Formula, Symmetry, Functional, E_form [eV per atom]
KSrVO4, Pnma, r²SCAN+rVV10, -2.92